Calculations on marcasite-type ruthenium ditelluride in Pnnm (+1.2% uniaxial strain along [100]) with PBE+rVV10L yield a strain-induced change in total energy of 1.282 meV per atom and an axial stress under uniaxial loading (tensile positive) of 1.522 GPa.

Calculations on the titanium molybdenum nitride Ti4MoN5 in C2/m (-2% biaxial strain in the (001) plane) with PET-OMAD-S (machine-learned potential) yield a strain-induced change in total energy of 11.32 meV per atom and an average in-plane stress (tensile positive) of -9.979 GPa.

Calculations on LiNbO3-type ZnGeO3 in R3c (+2% biaxial strain in the (0001) plane, other dimensions held) with rigid-ion Morse (force field) yield a strain-induced change in total energy of 12.72 meV per atom and an average in-plane stress (tensile positive) of 10.26 GPa.

With PET-OMat-S (machine-learned potential), we obtain for ordered Hf0.25Ti0.75O2 in C2/m (+1.6% uniaxial strain along [001], other dimensions held) a strain-induced change in total energy of 2.323 meV per atom and an axial stress under uniaxial loading (tensile positive) of 4.143 GPa.